DFT results

ωB97M-V//ωB97X-D3(BJ) gives the gas-phase dissociative electron attachment e⁻ + Hf(vinyl)4 → Hf(vinyl)3 + C2H3⁻ (remark: not checked against measurements) a thermodynamic threshold (T = 0 K) of 3.04 eV.
CCSD(T)//ωB97X-D3(BJ) gives the gas-phase ion-pair formation e⁻ + RuOBr4 → RuOBr3⁺ + Br⁻ + e⁻ (remark: not checked against measurements; some of this molecule's thresholds have a large triples correction) a thermodynamic threshold (T = 0 K) of 7.22 eV.
B2GP-PLYP-D3(BJ)//ωB97X-D3(BJ) predicts that dissociative electron attachment to gas-phase InFI2 yielding InI2⁻ + F (remark: not checked against measurements) has a thermodynamic threshold (T = 0 K) of 1.10 eV.
B2GP-PLYP-D3(BJ)//ωB97X-D3(BJ) predicts that the gas-phase dissociative ionization e⁻ + InMe2(OtBu) → InMe(OtBu) + CH3⁺ + 2 e⁻ (remark: not checked against measurements) has a thermodynamic threshold (T = 0 K) of 12.31 eV.
CCSD(T)//ωB97X-D3(BJ) predicts that the electron-induced heterolytic cleavage PtO(OH)2 → Pt(OH)2⁺ + O⁻ in the gas phase (remark: not checked against measurements; some of this molecule's thresholds have a large triples correction; a ground state's spin is unsure) has a thermodynamic threshold (T = 0 K) of 11.39 eV.
ωB97M-V//ωB97X-D3(BJ) gives the gas-phase dissociative ionization e⁻ + SiH3(nPr) → SiH3 + nPr⁺ (rearranged) + 2 e⁻ (remark: not checked against measurements) a thermodynamic threshold (T = 0 K) of 10.73 eV.
PBE0-D3(BJ)//ωB97X-D3(BJ) gives the CoCl2 + Cl⁺ + 2e⁻ channel in the electron ionization of gas-phase CoCl3 (remark: not checked against measurements) a thermodynamic threshold (T = 0 K) of 14.91 eV.
CCSD(T)//ωB97X-D3(BJ) gives the electron-induced cleavage of a free WCl2(OH) molecule into neutral WCl2, the OH⁺ fragment ion and 2 outgoing electrons (remark: not checked against measurements; a ground state's spin is unsure) a thermodynamic threshold (T = 0 K) of 17.74 eV.
PBE0-D3(BJ)//ωB97X-D3(BJ) predicts that the gas-phase dissociative ionization e⁻ + BCl2(OMe) → BCl2⁺ + OCH3 + 2 e⁻ (remark: not checked against measurements) has a thermodynamic threshold (T = 0 K) of 13.01 eV.
ωB97M-V//ωB97X-D3(BJ) gives the gas-phase dissociative ionization e⁻ + CuH(dmap) → Cu(dmap)⁺ + H + 2 e⁻ (dmap: 1-dimethylamino-2-propoxo) (remark: not checked against measurements) a thermodynamic threshold (T = 0 K) of 9.35 eV.
B2GP-PLYP-D3(BJ)//ωB97X-D3(BJ) predicts that the gas-phase dissociative ionization e⁻ + Zn(OSiMe3)2 → Zn(OSiMe3)⁺ (rearranged) + OSiMe3 + 2 e⁻ (remark: not checked against measurements) has a thermodynamic threshold (T = 0 K) of 10.56 eV.
B2GP-PLYP-D3(BJ)//ωB97X-D3(BJ) predicts that dissociative electron attachment to gas-phase ZrCl4(CO) yielding ZrCl3(CO)⁻ + Cl (remark: not checked against measurements) has a thermodynamic threshold (T = 0 K) of 2.18 eV.
PBE0-D3(BJ)//ωB97X-D3(BJ) gives the PO2 + I⁺ + 2e⁻ channel in the electron ionization of gas-phase PO2I (remark: not checked against measurements) a thermodynamic threshold (T = 0 K) of 12.61 eV.
PBE0-D3(BJ)//ωB97X-D3(BJ) predicts that the gas-phase dissociative electron attachment e⁻ + Si(NMe2)3(OMe) → Si(NMe2)2(OMe) + NMe2⁻ (remark: not checked against measurements) has a thermodynamic threshold (T = 0 K) of 3.65 eV.
CCSD(T)//ωB97X-D3(BJ) predicts that the gas-phase dissociative ionization e⁻ + OsO2 → OsO⁺ + O + 2 e⁻ (remark: not checked against measurements; a large triples correction; a ground state's spin is unsure) has a thermodynamic threshold (T = 0 K) of 15.34 eV.
PBE0-D3(BJ)//ωB97X-D3(BJ) gives the gas-phase DEA reaction CoClBr + e⁻ → CoBr + Cl⁻ (remark: not checked against measurements) a thermodynamic threshold (T = 0 K) of 0.67 eV.
PBE0-D3(BJ)//ωB97X-D3(BJ) gives the gas-phase dissociative electron attachment e⁻ + Ru(CO)4(PMe3) → Ru(CO)4⁻ + PMe3 (remark: not checked against measurements) a thermodynamic threshold (T = 0 K) of 0.09 eV.
PBE0-D3(BJ)//ωB97X-D3(BJ) gives the electron-induced cleavage of a free RuI(CO)3 molecule into neutral RuI(CO)2, the CO⁺ fragment ion and 2 outgoing electrons (remark: not checked against measurements) a thermodynamic threshold (T = 0 K) of 15.41 eV.
ωB97M-V//ωB97X-D3(BJ) predicts that gas-phase dissociative attachment (e + SiH3OO → SiH3 + O2⁻) (parent molecule: silylperoxyl radical) (remark: not checked against measurements) has a thermodynamic threshold (T = 0 K) of 1.74 eV.
ωB97M-V//ωB97X-D3(BJ) gives the gas-phase dissociative ionization e⁻ + ZnEt(SH) → ZnEt + SH⁺ + 2 e⁻ (remark: not checked against measurements) a thermodynamic threshold (T = 0 K) of 14.06 eV.
r2SCAN-D4//ωB97X-D3(BJ) gives gas-phase dissociative attachment (e + SeH(NH2) → NH2 + SeH⁻) (remark: not checked against measurements) a thermodynamic threshold (T = 0 K) of 0.08 eV.
CCSD(T)//ωB97X-D3(BJ) gives the gas-phase dissociative ionization e⁻ + GeMe3Br → GeMe3 + Br⁺ + 2 e⁻ (remark: not checked against measurements) a thermodynamic threshold (T = 0 K) of 15.56 eV.
CCSD(T)//ωB97X-D3(BJ) predicts that dissociative electron attachment to gas-phase ZnClI yielding ZnCl⁻ + I (remark: not checked against measurements) has a thermodynamic threshold (T = 0 K) of 1.14 eV.
PBE0-D3(BJ)//ωB97X-D3(BJ) gives the gas-phase dissociative ionization e⁻ + Ir(acac)(CO)2 → Ir(CO)2⁺ + acac + 2 e⁻ (acac: acetylacetonato) (remark: not checked against measurements; a ground state's spin is unsure) a thermodynamic threshold (T = 0 K) of 12.97 eV.